- interstitial F in a metal/insulator/metal stack of amorphous SiO₂ between Ru(0001) electrodes, with 1.1 more O per nm², 8.2 Å from the electrode's outer plane at interface 1, in the amorphous SiO2, 10.5×10¹³ per cm²: LAK (remark: one site in one model; includes another atom's leaving its site; a lone defect's would differ; only one void was searched; not checked against measurements) defect formation energy, EF set by the metal electrode, μ from the total energy of the F₂ molecule -3.10 eV
- corundum (aluminum oxide), C at the O position, charge 0, spin 1, about C2 symmetry: r2SCAN on HSE06 geometries (remark: such values missed their lab check; not corrected for spin contamination; values under 150 MHz may be the supercell's) DSS 21836 MHz, magnitude of the transverse zero-field splitting from dipolar spin-spin coupling alone 148 MHz
- α-cristobalite SiO₂(101) surface with 4.9 single silanols/nm², etch step (*NH)(*O)2SiF + HF(g) + H2O(g) → (*NH)(*O)SiF2 + *OH + H2O(g) (HF breaking the Si-O back bond, with H2O as the proton's relay; NH in place of one of the site's O neighbours), 1.63 nm² cell: RPBE//r2SCAN+rVV10 (remark: r2SCAN+rVV10 missed its lab check on barriers; a better way to the gas may need less) overall energy barrier (largest increase from any state to a subsequent one, including desorption) 1.60 eV
- NH₃(a) + O(a) → NH₂(a) + OH(a) step on a β-Mo₂N(001) slab with both Mo and N in the terminating layer: rev-vdW-DF2 (remark: not checked against measurements; the program warned about an electronic state) energy of reaction with all species adsorbed separately 0.11 eV
- manganese–zinc neutral-atom pair in isolation, lowest electronic state found, classical scattering by the repulsive part of the potential, by centre-of-mass energy: scalar-relativistic Hartree-Fock (remark: not checked against measurements) momentum-transfer cross section at 100 eV 3.64 Å², momentum-transfer cross section at 300 eV 2.12 Å², momentum-transfer cross section at 1000 eV 1.08 Å², momentum-transfer cross section at 3000 eV 0.569 Å²
- free-standing (011) slab of polar orthorhombic (Pca21) ZrO₂ with 8 cation layers, polar axis c, with 4 H2O taken up on each face per 38 Å² cell: r2SCAN+rVV10 (remark: not checked against measurements; some molecules are loosely bound and turn easily; sensitive to the arrangement of H; the k-mesh can miss a band edge) electron affinity (EA) based on the bulk conduction band edge, on the face with positive polarisation charge 1.47 eV, electron affinity from the bulk CBM at the negative polar surface 2.34 eV
- intermediate in the aqueous cleavage of the Ga-O bond of Ga(OH)2(H2O)-OIn(OH)2(H2O) (a cluster model of an oxide of In, Ga, Zn or Sn, such as IGZO or ITO) by H3PO4, 3 further explicit waters, etchant at 1 mol/L, a path on which the metal first binds the new group; at this point: with the bond whole and a new group other than water on the metal: B3LYP-D4/C-PCM gallium–oxygen separation along the bond to the leaving group 1.900 Å
- substitutional Ir on the Zr site in amorphous Zr₄₁Si₁₁N₄₈, mean over sites: PBEsol on r2SCAN geometries (remark: not checked against measurements; a learned potential made the glass; some hops don't start from their lowest state; some hops differ from the host atom's; only 2 sites gave a value; sites were chosen for an easy hop of the host's atom) defect-pair binding energy with a neighbouring V_Zr (positive: attractive, negative: repulsive) 0.28 eV
- cadmium sulphide in P6₃mc, slip by 1/3[-12-10] on the (10-10) plane, between atomic planes 2.32 Å apart, under 3% compressive strain along the plane's normal, counting the work against that constant stress: HSE06 on r2SCAN geometries (remark: not checked against measurements) unstable stacking fault energy γ_usf with relaxation only normal to the slip plane 621 mJ/m²
- vanadium–indium neutral-atom pair in isolation, lowest electronic state found: scalar-relativistic r2SCAN energy of the highest occupied orbital at an internuclear distance of 0.25 Å -2.52 eV, energy of the highest occupied orbital at an internuclear distance of 0.3 Å -4.79 eV, energy of the highest occupied orbital at an internuclear distance of 0.35 Å -4.47 eV, energy of the highest occupied orbital at an internuclear distance of 0.4 Å -4.94 eV, energy of the highest occupied orbital at an internuclear distance of 0.45 Å -4.85 eV, energy of the highest occupied orbital at an internuclear distance of 0.5 Å -4.30 eV
- Si(100)-(2×1):H with one H per dimer atom, reaction HfCpCl3 → Hf(C5H5)Cl2* + Cl* (opening one of the surface's Si-Si bonds; HfCpCl3 = trichloro(cyclopentadienyl)hafnium), 1.18 nm² cell, gas at 10 Pa: transition-state theory on HSE06-D3(BJ)//r2SCAN+rVV10 (remark: r2SCAN+rVV10 missed its lab check on sticking probabilities; the product can fall back, so it assumes a further step that takes 1 s; with estimated vibrations) lg(r_net / s⁻¹) per site, competing pathways excluded, T = 150 °C -18.2, lg(r_net / s⁻¹) per site, competing pathways excluded, T = 250 °C -17.6, lg(r_net / s⁻¹) per site, competing pathways excluded, T = 350 °C -17.1, lg(r_net / s⁻¹) per site, competing pathways excluded, T = 450 °C -16.8
- Co at the coincidence interface of Cu(111) with bcc Ta(110), one solute atom per 0.78 nm², matched at 14:10 surface cells, rotated by 10.2°, Ta strained by 3.1% and -2.7%: r²SCAN (remark: not checked against measurements; an idealized interface, with no sites tried inside the Ta; the conductor would break within itself first) surface segregation energy E_seg^surf relative to substitution in bulk Cu, solute on the Cu fracture surface (negative if bound) 0.01 eV